Compound; Space group; System; Theory; Remark; Defect formation energy with EF halfway between the VBM and CBM [eV]; Equilibrium charge state for a mid-gap Fermi level [e]; Formation energy at the VBM for charge state -1 [eV]
tetragonal PTO; P4mm; substitutional aluminum impurity at the titanium site (Al_Ti), with the pure elements as reservoirs; HSE06; "a hybrid suits this metal reservoir poorly; not checked against measurements"; 1.77; -1; 3.34